DFT results

Within r²SCAN, Fe$_{2}$Co$_{4}$ZnSi (space group P4/mmm, no. 123) (superlattice with 1/1 periodicity) is found to have a magnetic moment per atom of 1.3 μ_B/atom.
ordered K$_{0.5}$Rb$_{0.5}$GdSeS (space group P2/m, no. 10) (superlattice with 1/1 periodicity) was studied in HSE06, where its magnetic moment per atom equals 1.8 μ_B/atom.